Simulation summary

DFT-r2SCAN run on MgPb2SSe2 (P3m1), (11-20) surface, 4.1 Å film finished: specific surface energy = 0.21 J m-2
DFT-PBEsol run on thortveitite (Sc2Si2O7) (C2/m), As substituting for Sc, 1 in 8 finished: lattice parameter a = 6.515 Å, lattice parameter b = 8.504 Å, lattice parameter c = 4.671 Å, mean distance between the dopant and its 6 nearest neighbours = 2.162 Å, ΔV_atom/V_atom = 0.341 %
PET-OMAD-S+D3(BJ) (machine-learned potential) run on (11-20) AlGeP surface (P3m1), d_slab = 7.8 Å finished: specific surface energy = 1.30 J m-2
MS1 run on CaNiCN (P4/nmm), O_N, 1 in every 8 substituted finished: DOS within ~0.4 eV of EF = 0.283 states/eV per atom
HSEsol run on Mn2NiPtS4O16 (C2/m) finished: theoretical bandgap = 2.95 eV
MS-PBEl run on BaMgBiH (P3m1) finished: orientationally averaged effective hole mass (harmonic average) = 0.328 m0
PET-OMat-S (machine-learned potential) run on ordered Ga2Se0.5S0.5Te2 (Cm) finished: E_form = -0.41 eV/atom
HISS run on CoTi2S4 (C2/m), (001) surface, 15.3 Å film finished: theoretical bandgap = 0.00 eV
DFT-PBEsol run on La2Zn4SnGe3 (P-4m2), neutral B interstitial, 30-atom cell, from the pure elements finished: E_form = 1.75 eV
DFT-PBEsol run on MAX-phase Ta2GaC, Mo_Ta, 1 in every 16 substituted finished: DOS within ~0.4 eV of EF = 0.361 states/eV per atom
DFT-PBEsol run on (110) Sb3Te2Se2 surface (C2/m), d_slab = 12.2 Å finished: vacuum work function = 4.36 eV
DFT-HSE06 run on BaCa2MgSnSiO8 (P3) finished: E_form = -2.70 eV/atom
PET-OMAD-S (machine-learned potential) run on In9SnBi2 (P4/mmm), Sn_Bi×, relative to the pure elements, supercell of 24 atoms finished: E_form = 0.05 eV
HSEsol run on Ga4AsP2Bi (P-42m) finished: theoretical bandgap = 0.51 eV
vdW-DF3-opt1 run on Mg2Ga2Al3 (C2/m) finished: DOS within ~0.2 eV of EF = 0.292 states/eV per atom
PET-OMAD-S (machine-learned potential) run on Sn2Pt3S2Se8 (P3m1), Se_i×, relative to the pure elements, supercell of 45 atoms (remark: doubtful: it includes the strain energy of another functional's geometry) finished: E_form = 1.14 eV
PET-MAD-S 1.6 (machine-learned potential) run on HfZr5N3 (Cmmm), V_Zr× (site 3 of 4), relative to the pure elements, supercell of 36 atoms finished: E_form = 3.50 eV
PET-OMat-S+D3(BJ) (machine-learned potential) run on Sn4SSe7 (Cm) finished: minimum optical phonon frequency ω_min at the Γ point (imaginary modes negative) = 34.70 cm⁻¹
DFT-r2SCAN run on (101) scheelite ZrGeO4 surface, d_slab = 13.3 Å finished: specific surface energy = 1.70 J m-2
WC run on (0001) MnFe4 surface (R-3m), d_slab = 12.1 Å finished: DOS within ~0.2 eV of EF = 1.149 states/eV per atom, DOS spin polarization near EF = 20.69 %, largest local magnetic moment (spin contribution) = 2.837 μ_B
DFT-PBEsol run on ordered Y3As0.5Sb0.5Bi2 (C2) finished: DOS within ~0.4 eV of EF = 0.182 states/eV per atom, ΔE_mix vs. C2/m Y6AsSb5 and C2/m Y6AsBi5 = 1.701 meV per atom
TM run on (100) YPd3Au4 surface (Immm), d_slab = 9.9 Å finished: vacuum work function = 4.45 eV
DFT (LDA) run on Pb3O4 (Pbam), B_O (4-fold site), 1 in every 16 substituted (remark: doubtful: it relaxed to a cell whose proportions differ from the given one's by over 8%) finished: substitutional energy = 6.35 eV
rVV10 run on BiSbOS2 (P4/nmm), P_S (1-fold site), with 5% phosphorus (remark: doubtful) finished: theoretical widest DOS gap near the Fermi level EF = 0.403 eV
r2SCAN+D4 run on Bi3Sb3S2Te7 (P1), sheet, 1 layer finished: orientationally averaged effective hole mass (harmonic average) = 0.715 m0
r2SCAN0 run on Al2SiO5 (Pnnm), Cr_Al (6-fold site), 1 in every 8 substituted finished: theoretical widest DOS gap near the Fermi level EF = 6.436 eV, theoretical occupied-unoccupied gap = 6.436 eV, net spin magnetisation per cell = 3 μ_B, largest local magnetic moment (spin contribution) = 2.876 μ_B; vs measured: undoped Al2SiO5 (andalusite, Pnnm): band gap 9.2 eV (300 K, normal-incidence specular reflectance)
DFT-r2SCAN run on LiNbWO6 (P-42_1m), W_Li×, 36 atoms/cell finished: average nearest-neighbor outward relaxation at the defect site = -0.104 Å, maximum host-atom displacement = 0.224 Å
DFT (LDA) run on CaNiSi2 (P63/mmc), (11-20) surface, 7.7 Å film finished: vacuum work function = 4.15 eV
DFT (LDA) run on Mn4Co3Ni (P4/mmm) finished: net spin moment = 2.13 μ_B/atom
DFT (LDA) run on Ti3Zn2N (P4132) (remark: doubtful: it includes the strain energy of another functional's geometry) finished: E_form = -0.95 eV/atom
DFT (LDA) run on SrZn11 (I4_1/amd) (remark: doubtful: it includes the strain energy of another functional's geometry) finished: E_form = -0.14 eV/atom
DFT-r2SCAN run on Pd2Ge (P31m), Ga substituting for Pd (11-fold site), 1 in 18 finished: lattice parameter a = 6.812 Å, lattice parameter c = 3.375 Å, mean distance between the dopant and its 11 nearest neighbours = 2.784 Å, ΔV_atom/V_atom = 0.353 %